Calculated properties

Na2PtS2(010) (space group Immm), 9.9 Å film by r2SCAN (remark: doubtful: the gap is so narrow that the bands may be crossed or inverted) → calculated E_gap 0.07 eV
HfPtS3Se (space group Pm), 2D slab, 2 layers by HSE03 → calculated E_gap 1.19 eV
Li4Sn2S5O (space group Cm) by HSE06 → calculated E_gap 2.87 eV
CaY2Te3, (010)-oriented film, about 9 Å thick, with Mg for the outermost Ca by rMS-RPBEl → calculated E_gap 0.00 eV
AgCrO3F (space group C2/m), sheet, 2 layers by HSEsol → calculated E_gap 3.29 eV
YTlGeBr6, (11-20) film, about 14 Å thick (on the ordered crystal's own axes), with I for the outermost Br by HISS → calculated E_gap 4.14 eV
Sc2HfPd3Ge3(010) (space group Amm2), 17.4 Å film by HSEsol → calculated E_gap 0.00 eV
Zr5Ni3 (space group P-4m2) by HSE06 → calculated E_gap 0.00 eV